formula  space group  system  functional  result
NbGeAs  I4mm  -  PBEsol+DMFT  largest lasting moment of a d shell in the paramagnet 0.074 μB; largest instantaneous moment of a d shell 1.727 μB; mass enhancement of the quasiparticles 1.068
Ti5Mo3  Im-3m  -  PBEsol+DMFT  largest lasting moment of a d shell in the paramagnet 0.265 μB; largest instantaneous moment of a d shell 1.788 μB; mass enhancement of the quasiparticles 1.183
PdNi2Tl  P4/mmm  -  PBEsol+DMFT  largest lasting moment of a d shell in the paramagnet 0.361 μB; largest instantaneous moment of a d shell 1.011 μB; mass enhancement of the quasiparticles 2.391
NiAu4In  P4/mmm  -  PBEsol+DMFT  largest lasting moment of a d shell in the paramagnet 0.354 μB; largest instantaneous moment of a d shell 1.009 μB; mass enhancement of the quasiparticles 1.725
VIr2Rh  P4/mmm  -  PBEsol+DMFT  largest lasting moment of a d shell in the paramagnet 0.131 μB; largest instantaneous moment of a d shell 1.822 μB; mass enhancement of the quasiparticles 1.113
Nb3In  Cmmm  -  PBEsol+DMFT  largest lasting moment of a d shell in the paramagnet 0.120 μB; largest instantaneous moment of a d shell 1.750 μB; mass enhancement of the quasiparticles 1.115
TaVMn  Imma  -  PBEsol+DMFT  largest lasting moment of a d shell in the paramagnet 0.514 μB; largest instantaneous moment of a d shell 2.045 μB; mass enhancement of the quasiparticles 1.419
V2Al3  C2/m  uniaxially strained by -2% along [001]  PBEsol+DMFT  largest lasting moment of a d shell in the paramagnet 0.182 μB; largest instantaneous moment of a d shell 1.890 μB; mass enhancement of the quasiparticles 1.258
CoC2N2SeS  Cm  -  PBEsol+DMFT  largest lasting moment of a d shell in the paramagnet 2.783 μB; largest instantaneous moment of a d shell 2.839 μB
RhVO4  I41md  -  PBEsol+DMFT  largest lasting moment of a d shell in the paramagnet 0.027 μB; largest instantaneous moment of a d shell 1.413 μB
AuVS2  R-3m  -  PBEsol+DMFT  largest lasting moment of a d shell in the paramagnet 0.331 μB; largest instantaneous moment of a d shell 1.868 μB; mass enhancement of the quasiparticles 1.310
TaPd2P2  P-3m1  in the unit cell of ZrPd2P2  PBEsol+DMFT  largest lasting moment of a d shell in the paramagnet 0.020 μB; largest instantaneous moment of a d shell 0.782 μB; mass enhancement of the quasiparticles 1.024